Computed values

With DD-PBE0 on HSE06 geometries, we obtain for substitutional phosphorus on the oxygen site in baddeleyite-type hafnium dioxide (charge +2, spin 1/2, on the O site with 3 Hf at a mean 2.08 Å, about C1 symmetry, nucleus: Hf with 6 O at 2.03 to 2.27 Å and 1 P at 2.82 Å, 2.82 Å from the atom with the most spin) (remark: this charge is never the stable one; the isotropic part lacks core polarization) a Hf-177 isotropic HFCC of 52.9 MHz and a ¹⁷⁷Hf dipolar HFC A_dip (A∥ = A_iso + 2A_dip) of 8.50 MHz.